Computed values

When Ag6Au2Al (#71) is calculated with PBEsol+D3(BJ) (remark: doubtful: it includes the strain energy of another functional's geometry), the energy of mixing from Ag8Al and Au8Al in the I4/mmm structure is -51.84 meV/atom.